Simulation summary

An ordered monolayer of the alkyne C20H38 (R-C≡CH → RCC* + ½ H2, R = octadecyl) on clean Cu(111) (grafting density 3.64 molecules/nm², 1 per simulation cell) was studied in rev-vdW-DF2 (remark: this kind of calculation missed its lab check; such tilts were far too large), where its off-normal tilt of the molecular chains equals 51 degrees.
Within rev-vdW-DF2, an ordered monolayer of the amine C6H7N (R-NH2 → RNH2*, R = phenyl) on clean alpha-Al2O3 (0001) (grafting density 2.56 molecules/nm², 1 per simulation cell) (remark: this kind of calculation missed its lab check; such tilts were far too large) is found to have an off-normal tilt of the molecular chains of 55 degrees.
Within rev-vdW-DF2, an ordered monolayer of the alkyne C10H18 (R-C≡CH → RCC* + ½ H2, R = octyl) on clean Co(0001) (grafting density 3.81 molecules/nm², 1 per simulation cell) (remark: this kind of calculation missed its lab check; such tilts were far too large) is found to have an off-normal tilt of the molecular chains of 49 degrees.
Within rev-vdW-DF2, an ordered monolayer of the sulfonic acid C6H6O3S (R-SO3H → RSO3* + H*, R = phenyl, H* on a surface anion) on uncoated Cu2O(111) substrate (grafting density 3.23 molecules/nm², 1 per simulation cell) (remark: this kind of calculation missed its lab check; such tilts were far too large; a non-stoichiometric surface may be more stable; includes a rearrangement of the surface) is found to have an off-normal tilt of the molecular chains of 36 degrees.
Within rev-vdW-DF2, an ordered monolayer of the sulfonic acid C18H38O3S (R-SO3H → RSO3* + ½ H2, R = octadecyl) on clean Ru(0001) (grafting density 3.97 molecules/nm², 1 per simulation cell) (remark: this kind of calculation missed its lab check; such tilts were far too large) is found to have an off-normal tilt of the molecular chains of 47 degrees.
An ordered monolayer of the carboxylic acid C13H26O2 (R-COOH → RCOO* + H*, R = dodecyl, H* on a surface anion) on WO3(001) (monoclinic, clean surface) (grafting density 1.84 molecules/nm², 1 per simulation cell) was studied in rev-vdW-DF2 (remark: this kind of calculation missed its lab check; such tilts were far too large; protons moved, so the layer isn't quite the equation's product), where its off-normal tilt of the molecular chains equals 71 degrees.
Within rev-vdW-DF2, an ordered monolayer of the phosphonic acid C8H19O3P (R-PO(OH)2 → RPO3H* + ½ H2, R = octyl) on bare Mo(110) (3.58 molecules per nm², 1 per cell) (remark: this kind of calculation missed its lab check; such tilts were far too large) is found to have an off-normal tilt of the molecular chains of 47 degrees.
An ordered monolayer of the thiol C18H38S (R-SH → RS* + H*, R = octadecyl, H* on a surface anion) on bare rutile TiO2(110) (grafting density 2.61 molecules/nm², 1 per simulation cell) was studied in rev-vdW-DF2 (remark: this kind of calculation missed its lab check; sensitive to the slab's thickness; such tilts were far too large), where its off-normal tilt of the molecular chains equals 63 degrees.